the reaction TiF* → Ti* + F* on Al-terminated γ-TiAl(110) by rev-vdW-DF2 => titanium-fluorine distance in the activated complex (bond being broken) 3.19 angstrom, magnitude of the imaginary vibrational wavenumber at the saddle point, slab kept rigid 153 cm-1, net Bader charge of the adsorbate at the transition state -0.46 e, zero-point energy contribution to the forward activation barrier -0.02 eV
the reaction TiF4* + AlH2* → AlH2F* + TiF3* on Al-terminated Al3Ti(110) by rev-vdW-DF2 (remark: the saddle has no imaginary mode on a rigid slab) => titanium-fluorine distance in the activated complex (bond being broken) 2.91 angstrom, F–Al distance in the transition state, forming bond 1.96 angstrom, net Bader charge of the adsorbate at the transition state -2.47 e, zero-point energy contribution to the forward activation barrier 0.00 eV